Simulation summary

Formula & Space group & System & Functional & Remark & net magnetic moment μ [μB per atom] \\
\hline
TaRuCoGa & P-42m & - & PBEsol & - & 0.20 \\
Ti4Mn3Ru & Pmmm & - & MS-PBEl & - & 0.24 \\
MnNF & Pmn2$_1$ & at 4 GPa & PBEsol & doubtful: it relaxed to a cell whose proportions differ from the given one's by over 8% & 0.00 \\
Rb4MoS4 & P-43m & +3.6% shear strain between [110] and [001] & HSE06@PBE & - & 0.22 \\